Calculated properties

GeSnSi2O8 [P2/m] by PBE+D3 → conduction-band effective mass 0.27 m0
B6N3AsP2 [P31m] by revPBE (remark: doubtful) → conduction-band effective mass 0.29 m0